First-principles data

Within LDA, trigonal CdZn$_3$Te$_4$ in No. 156 (-2.4% (0001) biaxial strain) is found to have a harmonic average of the effective mass of holes over crystal directions of 0.218 m_e.